DFT results

crystal, space group, theory, remark, net magnetization [μ_B/atom]
Cu2CrS4, P-42m, r2SCAN+rVV10, -, 0.0
Ta3O2, Aem2, HSE06, -, 0.0
MgNi6Ga6, P6/mmm, r2SCAN, the magnetic order is undecided, 0.1
SrGeTeO6, P312, HSE06+D3, -, 0.0
MgSc2Te4, R-3m, r2SCAN+rVV10, -, 0.0
Zr2BS, R-3m, r2SCAN+rVV10, -, 0.0
SrO2, Immm, HSE06, -, 0.0
rock salt PbTe, -, HSE06+D3, -, 0.0
SrY2S4, Pnma, r2SCAN, -, 0.0
LaPd3P2, C2/m, r2SCAN, -, 0.0
BaPb2Bi2, R-3m, r2SCAN, -, 0.0
NbWB2, Amm2, r2SCAN, -, 0.0
ScTaO4, I41md, r2SCAN, -, 0.0
CdAl4Sb4S, R3m, r2SCAN+rVV10, -, 0.0
Sc2HfN3, P-3m1, PBEsol, -, 0.0
ordered Ba0.5Ca1.5PbO4, Pm, r2SCAN, -, 0.0